Simulation summary

At the r²SCAN level, tetragonal CaLaPd5Ge2 (space group #123) shows a shear modulus of 33.8 GPa, a Young's modulus of 91.5 GPa, a Poisson ratio of 0.36, a density of 8.46 g/cm³, a hydrostatic bulk modulus of 105 GPa and a universal anisotropy index of 0.41.
According to r²SCAN, NaPuWO4(SeO4) (space group I-4) has a formation energy of -2.13 eV per atom.
At the r2SCAN+U level, monoclinic Cu3O2(SO4) (space group #4) shows a formation energy of -1.04 eV per atom.
At the r²SCAN level, orthorhombic Sc2MnPd5 (space group #55) shows a formation energy of -0.84 eV per atom.